First-principles data

The (111) surface of Fe3As (Pm-3m) (4.1 Å film) was studied in DFT (LDA), where its work function φ equals 4.89 eV.
the La₄InGa₂(10-11) surface (R-3m) (t_film = 8.9 Å) was studied in DFT (LDA), where its work function φ equals 3.13 eV.
the PtSbSe(001) surface (P2₁3) (t_film = 12.7 Å) was studied in SOGGA, where its work function φ equals 4.68 eV.
The (110) surface of Nb5Pd4As4 (I4/m) (7.4 Å film) was studied in vdW-DF2, where its work function φ equals 4.60 eV.
A (110) film of MgY2Ag (about 10 Å thick, with Cu for the outermost Ag) was studied in hybrid DFT (HSE06), where its work function φ equals 3.60 eV.
Within hybrid DFT (HSE06), the FeRh₃Al₂(101) surface (P4/mmm) (t_film = 8.4 Å) is found to have a work function φ of 4.11 eV.
Within hybrid DFT (HSE06), the (110) surface of V2MoFe (Fm-3m) (4.1 Å film) is found to have a work function φ of 4.51 eV.
the EuRu₂As₂(101) surface (I4/mmm) (t_film = 3.9 Å) was studied in DFT (PBEsol), where its work function φ equals 4.49 eV.